r²SCAN run on (10-11)-oriented hexagonal TaSi2 surface finished: specific surface energy = 2.0 J/m²
r²SCAN run on (01-11)-oriented Au2Cd3 surface [P-3m1, no. 164] finished: specific surface energy = 0.6 J/m²